Simulation summary

[Al(H2O)6]³⁺ + C3H6NO2⁻ ⇌ [Al(C3H7NO2)(OH)(H2O)4]²⁺ + H2O in water, ligand, in any protonation state: β-alaninate
functional: LC-ωPBE-D3(BJ)/SMD//B3LYP-D4 with no outer waters
remark: the same calculation in ωB97M-V/SMD missed its lab check; the method's mean absolute error on like measurements is 8.8 log units
log10 of the complex formation constant at 25 °C: 22.4

the aqueous equilibrium [Zn(H2O)6]²⁺ + C4H4O6²⁻ ⇌ [Zn(C4H4O6)(H2O)5] + H2O, ligand, in any protonation state: L-tartrate
functional: ωB97M-V/SMD//B3LYP-D4 with no outer waters
remark: this method missed its lab check; the method's mean absolute error on like measurements is 8.1 log units
log10 of the complex formation constant at 25 °C: 8.5
ΔrG⦵(25 °C): -48.6 kJ/mol

[Ni(NH2OH)2(H2O)4]²⁺(aq) + NH2OH(aq) ⇌ [Ni(NH2OH)3(H2O)3]²⁺(aq) + H2O, ligand, in any protonation state: hydroxylamine
functional: r2SCAN-D4/SMD//B3LYP-D4 with no outer waters
remark: the same calculation in ωB97M-V/SMD missed its lab check; the method's mean absolute error on like measurements is 8.8 log units
log10 of the complex formation constant at 25 °C: 3.2

formation of [In(H2PO4)2(H2O)4]⁺ from [In(H2PO4)(H2O)5]²⁺ and H2PO4⁻ with release of H2O in aqueous solution, ligand, in any protonation state: phosphate
functional: r2SCAN-D4/SMD//B3LYP-D4 with 12 explicit outer waters
remark: the same calculation in ωB97M-V/SMD missed its lab check; the method's mean absolute error on like measurements is 1.9 log units
log10 of the complex formation constant at 25 °C: 1.3

formation of [Al(C2H4NO2)2(H2O)2]⁺ from [Al(C2H5NO2)(OH)(H2O)4]²⁺ and C2H4NO2⁻ with release of 3 H2O in aqueous solution, ligand, in any protonation state: glycinate
functional: r2SCAN-D4/SMD//B3LYP-D4 with 12 explicit outer waters
remark: the same calculation in ωB97M-V/SMD missed its lab check; the method's mean absolute error on like measurements is 1.9 log units
log10 of the complex formation constant at 25 °C: 6.5

complexation equilibrium [Ca(H2O)9]²⁺ + C4H4O6²⁻ ⇌ [Ca(C4H4O6)(H2O)5] + 4 H2O in water, ligand, in any protonation state: L-tartrate
functional: ωB97M-V/SMD//B3LYP-D4 with no outer waters
remark: this method missed its lab check; the method's mean absolute error on like measurements is 8.1 log units
log10 of the complex formation constant at 25 °C: 10.2
ΔrG⦵(25 °C): -58.0 kJ/mol

formation of [Ni(C5H7O2)(H2O)4]⁺ from [Ni(H2O)6]²⁺ and C5H7O2⁻ with release of 2 H2O in aqueous solution, ligand, in any protonation state: acetylacetonate
functional: r2SCAN-D4/SMD//B3LYP-D4 with 12 explicit outer waters
remark: the same calculation in ωB97M-V/SMD missed its lab check; the method's mean absolute error on like measurements is 1.9 log units
log10 of the complex formation constant at 25 °C: 10.6

complex formation in aqueous solution according to [Ag(H2O)5]⁺ + NH2OH ⇄ [Ag(NH2OH)(H2O)3]⁺ + 2 H2O, ligand, in any protonation state: hydroxylamine
functional: DLPNO-CCSD(T)/CBS//B3LYP-D4 plus ωB97M-V/SMD solvation with no outer waters
remark: the same calculation in ωB97M-V/SMD missed its lab check; the method's mean absolute error on like measurements is 9.5 log units; a structure keeps a stray imaginary mode
log10 of the complex formation constant at 25 °C: 6.0

aqueous equilibrium [Ce(H2O)9]⁴⁺ + HO2⁻ ⇌ [Ce(HO2)(H2O)7]³⁺ + 2 H2O, ligand, in any protonation state: peroxide
functional: ωB97M-V/C-PCM//B3LYP-D4 with no outer waters
remark: the same calculation in ωB97M-V/SMD missed its lab check
log10 of the complex formation constant at 25 °C: 44.5

complex formation in aqueous solution according to [Cu(H2O)4]⁺ + C6H5N3 ⇄ [Cu(C6H5N3)(H2O)2]⁺ + 2 H2O, ligand, in any protonation state: benzotriazole
functional: PBE0-D3(BJ)/SMD//B3LYP-D4 with 12 explicit outer waters
remark: the same calculation in ωB97M-V/SMD missed its lab check; the method's mean absolute error on like measurements is 2.2 log units
log10 of the complex formation constant at 25 °C: 5.4

formation of [Al(C6H4NO2)(H2O)4]²⁺ and 2 H2O from [Al(H2O)6]³⁺ and C6H4NO2⁻ in aqueous solution, ligand, in any protonation state: picolinate
functional: ωB97M-V/SMD//B3LYP-D4 with no outer waters
remark: this method missed its lab check; the method's mean absolute error on like measurements is 8.1 log units
log10 of the complex formation constant at 25 °C: 17.1
ΔrG⦵(25 °C): -97.9 kJ/mol

complexation equilibrium [Cu(H2O)6]²⁺ + C4H4O6²⁻ ⇌ [Cu(C4H4O6)(H2O)3] + 3 H2O in water, ligand, in any protonation state: L-tartrate
functional: ωB97M-V/SMD//B3LYP-D4 with 12 explicit outer waters
remark: this method missed its lab check; the method's mean absolute error on like measurements is 1.8 log units
log10 of the complex formation constant at 25 °C: 9.8
ΔrG⦵(25 °C): -56.0 kJ/mol

formation of [Ga(H2PO4)2(H2O)4]⁺ from [Ga(H2PO4)(H2O)5]²⁺ and H2PO4⁻ with release of H2O in aqueous solution, ligand, in any protonation state: phosphate
functional: r2SCAN-D4/SMD//B3LYP-D4 with no outer waters
remark: the same calculation in ωB97M-V/SMD missed its lab check; the method's mean absolute error on like measurements is 8.8 log units
log10 of the complex formation constant at 25 °C: 11.1

formation of [ScF2(H2O)4]⁺ from [ScF(H2O)5]²⁺ and F⁻ in water with loss of H2O
functional: r2SCAN-D4/SMD//B3LYP-D4 with no outer waters
remark: the same calculation in ωB97M-V/SMD missed its lab check; the method's mean absolute error on like measurements is 8.8 log units
log10 of the complex formation constant at 25 °C: 23.2

aqueous equilibrium [Fe(CN)5(H2O)]²⁻ + CN⁻ ⇌ [Fe(CN)6]³⁻ + H2O, ligand, in any protonation state: cyanide
functional: r2SCAN-D4/SMD//B3LYP-D4 with no outer waters
remark: the same calculation in ωB97M-V/SMD missed its lab check; the method's mean absolute error on like measurements is 8.8 log units; a species' energy may be somewhat high, as it was relaxed in another filling of its open shell
log10 of the complex formation constant at 25 °C: 14.3

reaction [Co(NO3)(H2O)5]⁺ + NO3⁻ ⇌ [Co(NO3)2(H2O)3] + 2 H2O in aqueous solution, ligand, in any protonation state: nitrate
functional: r2SCAN-D4/SMD//B3LYP-D4 with 12 explicit outer waters
remark: the same calculation in ωB97M-V/SMD missed its lab check; the method's mean absolute error on like measurements is 1.9 log units
log10 of the complex formation constant at 25 °C: 2.3